First-principles data

[optB88-vdW] Fe7Pd in Cmmm: electronic DOS in a window of about ±0.2 eV centered on the Fermi energy = 0.912 states/eV per atom, spin polarization ratio near the Fermi energy = 4.90 %, maximum atom-resolved spin moment = 2.666 Bohr magnetons
[AM05] BaAlSi in P-6m2, -1% equibiaxial strain in (0001): electronic DOS in a window of about ±0.2 eV centered on the Fermi energy = 0.575 states/eV per atom, mean magnitude of the group velocity on the Fermi surface = 4.217 10⁵ m/s, E(ε) − E(0) = 2.497 meV/atom, mean biaxial stress (tension positive) = -1.489 GPa